Simulation summary

Compound & Symmetry & Theory & Energy span from the hole-doping limit to the electron-doping limit [eV] \\
\hline
Ga5As3Te3 & Pmm2 & derived from HSE06, and from the study of doping limits (r2SCAN, against HSE06's band edges) & 1.03 \\
N3 P1 Zn2 & Cmc2$_1$ & derived from HSE06, and from the study of doping limits (r2SCAN+rVV10, against HSE06's band edges) & 3.00 \\
Ba1 P10 Si7 & P1 & derived from HSE06, and from the study of doping limits (r2SCAN, against HSE06's band edges) & 1.92 \\
Al1 Cu2 In1 S4 & I$\bar{4}$ & derived from HSE06, and from the study of doping limits (r2SCAN, against HSE06's band edges) & 1.68 \\
Li2 Se2 Sr1 & P$\bar{3}$m1 & derived from HSE06, and from the study of doping limits (r2SCAN+rVV10, against HSE06's band edges) & 3.43 \\
Hg1 In1 P1 Se1 & Pmn2$_1$ & derived from HSE06, and from the study of doping limits (r2SCAN, against HSE06's band edges) & 0.17 \\
Cs1 Dy1 Se3 Zn1 & Cmcm & derived from HSE06, and from the study of doping limits (r2SCAN+rVV10, against HSE06's band edges) & 2.69 \\
Ru1 Si2 & Cmce & derived from HSE06, and from the study of doping limits (r2SCAN, against HSE06's band edges) & 1.67 \\
InGa7O12 & P-1 & derived from HSE06, and from the study of doping limits (r2SCAN, against HSE06's band edges) & 4.05 \\
Al5Sb3Te3 & P2221 & derived from HSE06, and from the study of doping limits (r2SCAN+rVV10, against HSE06's band edges) & 1.28 \\
chalcopyrite-type ZnGeP$_2$ & - & derived from HSE06, and from the study of doping limits (r2SCAN, against HSE06's band edges) & 1.81 \\
Ag2ZnSiS4 & Pc & derived from HSE06, and from the study of doping limits (r2SCAN+rVV10, against HSE06's band edges) & 1.42 \\
Be2 Cu1 Ga1 Te4 & I$\bar{4}$2m & derived from HSE06, and from the study of doping limits (r2SCAN+rVV10, against HSE06's band edges) & 0.89 \\
rock-salt MgTe & - & derived from HSE06, and from the study of doping limits (r2SCAN, against HSE06's band edges) & 2.05 \\
Ba1 Sb1 Te3 & P2$_1$2$_1$2$_1$ & derived from HSE06, and from the study of doping limits (r2SCAN+rVV10, against HSE06's band edges) & 0.61 \\